Relaxed structures from a DFT study of the gas-phase protolysis Zr(N(CH3)2)4 + HCl → Zr(N(CH3)2)3Cl + HN(CH3)2

They can include metastable forms and fragments. Learned potentials proposed many of the starting structures.

The products' complex (8 C, 1 Cl, 25 H, 4 N and 1 Zr atoms, singlet), relaxed in ωB97X-D3(BJ):
39
pbc="F F F"
Zr -0.139 0.567 0.289
C 0.751 1.244 3.029
H 1.244 1.937 2.326
H 0.156 1.865 3.726
H 1.549 0.745 3.614
N -0.072 0.285 2.315
C -0.703 -0.663 3.2
H -1.379 -0.168 3.927
H -1.297 -1.388 2.624
H 0.044 -1.232 3.791
C 2.686 1.261 -0.801
H 2.078 2.079 -1.222
H 3.247 0.792 -1.637
H 3.435 1.733 -0.135
N 1.858 0.313 -0.089
C 2.634 -0.709 0.585
H 3.201 -1.335 -0.133
H 1.973 -1.375 1.162
H 3.365 -0.272 1.294
C -1.741 1.167 -2.602
H -2.295 0.243 -2.389
H -2.185 1.99 -2.026
H -1.827 1.386 -3.681
N -0.342 0.979 -2.191
C 0.297 -0.094 -2.962
H 0.221 0.075 -4.052
H -0.204 -1.042 -2.72
H 1.352 -0.182 -2.675
C -0.994 -2.433 -0.291
H -1.494 -2.84 -1.194
H 0.094 -2.545 -0.435
H -1.287 -3.077 0.562
N -1.326 -1.048 -0.063
C -2.734 -0.809 0.18
H -3.112 -1.379 1.052
H -2.912 0.263 0.395
H -3.366 -1.074 -0.691
Cl -0.929 2.887 0.274
H 0.151 1.852 -2.356
